Calculated properties

Si substituting for Sc at the coincidence interface of Al3Sc(111) with Ti-terminated TiN(111), most stable site, one solute atom per 0.87 nm², matched at 1:4 surface cells, rotated by 0°, TiN strained by -3.4% and -3.4% by r2SCAN meta-GGA (remark: an idealized interface, with no sites tried inside the TiN) → shortest Si-Ti distance from the solute 2.64 Å, shortest Si-Al distance from the solute 2.85 Å, Bader charge of the Si solute -1.51 e, Voronoi volume of the Si solute 16.0 Å³